First-principles data

[HSE06] hcp titanium, (10-11)-oriented surface, 19.8 Å film (remark: doubtful: it includes the strain energy of another functional's geometry): γ_surf = 2.20 J/m²; vs expt.: Ti (P63/mmc): mean surface energy = 1.7 J/m²
[r2SCAN] Hf6VAs2 [P-62m], (10-10) surface, 12.7 Å film: γ_surf = 1.52 J/m²